DFT results

Crystal & Symmetry & Case & Functional & Remark & Result & experiment \\
\hline
Ni5Co2Pt4 & Cm & - & MACE-MPA-0 (machine-learned potential) & - & lowest optical-branch frequency at the BZ center (negative for an imaginary mode) 88.09 cm⁻¹ & - \\
C₉H₉ClO₃ & P2₁ & at 2 GPa & MACE-MPA-0+D3(BJ) (machine-learned potential) & doubtful: it relaxed to a cell whose proportions differ from the given one's by over 8% & lowest optical-branch frequency at the BZ center (negative for an imaginary mode) 35.63 cm⁻¹ & - \\
GaHfZr₂N₄ & P2/m & - & DFT-r2SCAN & - & lowest optical-branch frequency at the BZ center (negative for an imaginary mode) 98.10 cm⁻¹ & - \\
Pd₂Co₃In₂ & C2/m & - & DFT-PBEsol & - & lowest optical-branch frequency at the BZ center (negative for an imaginary mode) 82.05 cm⁻¹ & - \\
ScF3 & Pm-3m & -3% uniaxial strain along [110] & DFT-PBEsol & - & lowest optical-branch frequency at the BZ center (negative for an imaginary mode) 103.7 cm⁻¹; mean high-frequency relative permittivity 2.257; directionally averaged long-wavelength refractive index 1.502 & unstrained ScF3 (Pm-3m): refractive index = 1.401 (at 589 nm) \\
La₂Ni₄Al₃Si & P4̄m2 & - & PET-OMat-S (machine-learned potential) & - & lowest optical-branch frequency at the BZ center (negative for an imaginary mode) 47.20 cm⁻¹ & - \\
Na₂LiMnH₆ & P3̄m1 & - & DFT-PBEsol & - & lowest optical-branch frequency at the BZ center (negative for an imaginary mode) 126.1 cm⁻¹ & - \\
C14H12F12I2N2 & P-1 & at 2 GPa & rVV10 & - & lowest optical-branch frequency at the BZ center (negative for an imaginary mode) 43.49 cm⁻¹ & - \\
KZnN3O6 & R3 & - & SevenNet-l3i5 (machine-learned potential) & - & lowest optical-branch frequency at the BZ center (negative for an imaginary mode) 68.26 cm⁻¹ & - \\
Si2H2Cl4 & P21/c & - & rVV10 & - & lowest optical-branch frequency at the BZ center (negative for an imaginary mode) 35.99 cm⁻¹ & - \\
MnCd7SeTe7 & Pmm2 & - & SevenNet-0 (machine-learned potential) & - & lowest optical-branch frequency at the BZ center (negative for an imaginary mode) 27.39 cm⁻¹ & - \\
C2H6P10S2 & P-1 & - & rVV10 & - & lowest optical-branch frequency at the BZ center (negative for an imaginary mode) -33.58 cm⁻¹ & - \\
Mn7Al2 & P-3m1 & - & PET-OMat-S (machine-learned potential) & - & lowest optical-branch frequency at the BZ center (negative for an imaginary mode) 129.4 cm⁻¹ & - \\
Ca2CuGa3Al4 & P-4m2 & - & PET-OMat-S (machine-learned potential) & - & lowest optical-branch frequency at the BZ center (negative for an imaginary mode) 41.71 cm⁻¹ & - \\
FeIrO₄ & I4₁md & - & MACE-MPA-0 (machine-learned potential) & - & lowest optical-branch frequency at the BZ center (negative for an imaginary mode) 120.9 cm⁻¹ & - \\
ZrB12 & Fm-3m & +2.4% biaxial strain in the (111) plane, other dimensions held & CHGNet 0.3.0 (machine-learned potential) & - & lowest optical-branch frequency at the BZ center (negative for an imaginary mode) -133.2 cm⁻¹ & - \\
TiMo₂ & Fd3̄m & - & MACE-MPA-0 (machine-learned potential) & - & lowest optical-branch frequency at the BZ center (negative for an imaginary mode) 119.7 cm⁻¹ & - \\
Ag2SiTe3 & Imm2 & - & DFT-PBEsol & - & lowest optical-branch frequency at the BZ center (negative for an imaginary mode) 25.87 cm⁻¹ & - \\
TaPt₃ & Pm3̄m & - & DFT-PBEsol & - & lowest optical-branch frequency at the BZ center (negative for an imaginary mode) 103.9 cm⁻¹ & - \\
C₁₀H₆B₂F₄N₄ & C2/m & - & HSE06+D3(BJ) & - & lowest optical-branch frequency at the BZ center (negative for an imaginary mode) 49.49 cm⁻¹ & - \\
Au₅PbGe & P4/mmm & - & HSEsol & - & lowest optical-branch frequency at the BZ center (negative for an imaginary mode) 24.85 cm⁻¹ & - \\
Sc₃Au₄ & I4/mmm & - & DFT-PBEsol & - & lowest optical-branch frequency at the BZ center (negative for an imaginary mode) 58.27 cm⁻¹ & - \\
Mg₃La₄Ag & P4/mmm & - & PET-MAD-S 1.6 (machine-learned potential) & - & lowest optical-branch frequency at the BZ center (negative for an imaginary mode) 42.07 cm⁻¹ & - \\
YAgSe2 & C2/m & - & PET-OMAD-S (machine-learned potential) & - & lowest optical-branch frequency at the BZ center (negative for an imaginary mode) 53.35 cm⁻¹ & - \\